Simulation summary

monoclinic As2Se3, p-type carriers
functional: HSE06+SOC
Seebeck coefficient α for a doping density of 1e+18/cm³ at 600 K: 643 μV K⁻¹
Seebeck coefficient α for a doping density of 1e+19/cm³ at 600 K: 445 μV K⁻¹
Seebeck coefficient α for a doping density of 1e+20/cm³ at 600 K: 250 μV K⁻¹
Seebeck coefficient α for a doping density of 1e+21/cm³ at 600 K: 86 μV K⁻¹

WO3 (space group Im-3), holes
functional: r2SCAN+SOC
remark: The undoped crystal's own electrons and holes change the coefficient by 10 μV/K or more up to 10¹⁹ per cm³ at 900 K, and the second set's often at heavier doping and lower temperature too. Those values, of which some even have their sign reversed, hang on the gap, and on giving electrons and holes the same relaxation time. r2SCAN usually makes a gap too narrow. HSE06 gives these bands a gap of 1.89 eV
Seebeck coefficient α for a doping density of 1e+18/cm³ at 600 K: 874 μV K⁻¹
Seebeck coefficient α for a doping density of 1e+19/cm³ at 600 K: 677 μV K⁻¹
Seebeck coefficient α for a doping density of 1e+20/cm³ at 600 K: 479 μV K⁻¹
Seebeck coefficient α for a doping density of 1e+21/cm³ at 600 K: 280 μV K⁻¹

Mg5Si2O8F2 (space group P21/c), holes
functional: HSE06+SOC
Seebeck coefficient α for a doping density of 1e+18/cm³ at 600 K: 758 μV K⁻¹
Seebeck coefficient α for a doping density of 1e+19/cm³ at 600 K: 560 μV K⁻¹
Seebeck coefficient α for a doping density of 1e+20/cm³ at 600 K: 362 μV K⁻¹
Seebeck coefficient α for a doping density of 1e+21/cm³ at 600 K: 164 μV K⁻¹

monoclinic OsSi2 (space group C2/m, monoclinic), p-type carriers
functional: r2SCAN+SOC
remark: The undoped crystal's own electrons and holes change the coefficient by 10 μV/K or more up to 10²⁰ per cm³ at 300 K, up to 10²⁰ at 600 K and up to 10²¹ at 900 K, and the second set's often at heavier doping and lower temperature too. Those values hang on the overlap, and on giving electrons and holes the same relaxation time. HSE06 gives these bands a gap of 0.24 eV
Seebeck coefficient α for a doping density of 1e+18/cm³ at 600 K: 42 μV K⁻¹
Seebeck coefficient α for a doping density of 1e+19/cm³ at 600 K: 44 μV K⁻¹
Seebeck coefficient α for a doping density of 1e+20/cm³ at 600 K: 57 μV K⁻¹
Seebeck coefficient α for a doping density of 1e+21/cm³ at 600 K: 69 μV K⁻¹

pyrochlore Ca2Ta2O7, n-type conduction
functional: r2SCAN+SOC
Seebeck coefficient α for a doping density of 1e+18/cm³ at 600 K: -688 μV K⁻¹
Seebeck coefficient α for a doping density of 1e+19/cm³ at 600 K: -491 μV K⁻¹
Seebeck coefficient α for a doping density of 1e+20/cm³ at 600 K: -299 μV K⁻¹
Seebeck coefficient α for a doping density of 1e+21/cm³ at 600 K: -134 μV K⁻¹

Ge2TeSe (space group R3m), electrons
functional: HSE06+SOC
Seebeck coefficient α for a doping density of 1e+18/cm³ at 600 K: -179 μV K⁻¹
Seebeck coefficient α for a doping density of 1e+19/cm³ at 600 K: -330 μV K⁻¹
Seebeck coefficient α for a doping density of 1e+20/cm³ at 600 K: -181 μV K⁻¹
Seebeck coefficient α for a doping density of 1e+21/cm³ at 600 K: -59 μV K⁻¹

monoclinic BiAsSe3 (space group P21/m, monoclinic), p-type carriers
functional: r2SCAN+SOC
remark: The undoped crystal's own electrons and holes change the coefficient by 10 μV/K or more up to 10¹⁸ per cm³ at 300 K, up to 10¹⁹ at 600 K and up to 10²⁰ at 900 K, and the second set's often at heavier doping and lower temperature too. Those values hang on the gap, and on giving electrons and holes the same relaxation time. r2SCAN usually makes a gap too narrow. HSE06 gives these bands a gap of 0.30 eV
Seebeck coefficient α for a doping density of 1e+18/cm³ at 600 K: 58 μV K⁻¹
Seebeck coefficient α for a doping density of 1e+19/cm³ at 600 K: 166 μV K⁻¹
Seebeck coefficient α for a doping density of 1e+20/cm³ at 600 K: 160 μV K⁻¹
Seebeck coefficient α for a doping density of 1e+21/cm³ at 600 K: 69 μV K⁻¹

orthorhombic K2CuVS4 (space group Fddd, orthorhombic), n-type conduction
functional: HSE06+SOC
Seebeck coefficient α for a doping density of 1e+18/cm³ at 600 K: -745 μV K⁻¹
Seebeck coefficient α for a doping density of 1e+19/cm³ at 600 K: -546 μV K⁻¹
Seebeck coefficient α for a doping density of 1e+20/cm³ at 600 K: -348 μV K⁻¹
Seebeck coefficient α for a doping density of 1e+21/cm³ at 600 K: -154 μV K⁻¹